{"compound": "CsCl-type NiAl Σ17 (410)[001] STGB", "method": "GGA-PBEsol", "remark": "not checked against measurements", "work of separation [J/m²]": 3.74}
{"compound": "Σ93 (825)[11-2] symmetric tilt grain boundary in fcc Rh", "method": "RPBE", "remark": "not checked against measurements", "work of separation [J/m²]": 3.05}
{"compound": "Σ5 (001) twist grain boundary in fluorite NiSi2", "method": "RPBE", "remark": "not checked against measurements; a lower structure may exist", "work of separation [J/m²]": 1.82}
{"compound": "Σ53 (950)[001] symmetric tilt grain boundary in fcc Al", "method": "r2SCAN meta-GGA", "remark": "not checked against measurements", "work of separation [J/m²]": 1.64}
{"compound": "the Σ51 (551)[1-10] symmetric tilt grain boundary in rock-salt TiC", "method": "GGA-PBEsol", "remark": "not checked against measurements", "work of separation [J/m²]": 5.70}
{"compound": "fcc Cu(111)/Cu(111) interface with 7.5 × 10¹⁴ B atoms/cm² between the two sides", "system": "stack order bottom → top, close-packed atomic rows parallel, both electrodes aligned", "method": "r2SCAN meta-GGA", "remark": "this method missed its lab check; an idealized interface; the parted faces rebuild", "work of separation (at the weakest cut) [J/m²]": 2.71}
{"compound": "the Σ3 (77-2)/(1 1 10)[1-10] asymmetric tilt grain boundary in bcc Ta", "method": "RPBE", "remark": "not checked against measurements", "work of separation [J/m²]": 3.88}
{"compound": "Σ73 (11 5 0)[001] symmetric tilt grain boundary in bcc W", "method": "RPBE", "remark": "not checked against measurements", "work of separation [J/m²]": 4.38}
{"compound": "the (32-52) twin boundary in hcp Ru", "method": "r2SCAN meta-GGA", "remark": "not checked against measurements", "work of separation [J/m²]": 5.06}
{"compound": "(104)[010] symmetric tilt grain boundary in MoSi₂ with the C11b structure", "method": "GGA-PBEsol", "remark": "not checked against measurements; the cut leaves faces that lie above the crystal's plain ones", "work of separation [J/m²]": 4.15}
{"compound": "metal-to-metal interface of bcc Mo(110) with an interfacial Si dose of 3.6 × 10¹⁴ at/cm²", "system": "lower layer first, close-packed rows parallel", "method": "GGA-PBEsol", "remark": "the same calculation in r2SCAN missed its lab check; an idealized interface; the parted faces rebuild", "work of separation (at the weakest cut) [J/m²]": 5.66}
{"compound": "(3̄11) twinning interface in monoclinic HfO₂", "method": "HSE06 hybrid DFT", "remark": "not checked against measurements", "work of separation [J/m²]": 2.03}